Simulation summary

At the DFT-r2SCAN level, Zr4CoGa (P4/mcc) shows a magnetic moment per atom of 0.00 μB per atom.

According to DFT-r2SCAN, SrMgB2O5 (P2_1/c) has a magnetic moment per atom of 0.00 μB per atom.

According to r²SCAN0, cadmium chloride (R-3m) has a ΔHf of -1.42 eV atom⁻¹. Experimentally, CdCl2 (R-3m) has a formation enthalpy of -389 kJ/mol (298 K).

At the SCAN level, MgZn2Be2Te5 (I-4m2) shows a magnetic moment per atom of 0.00 μB per atom.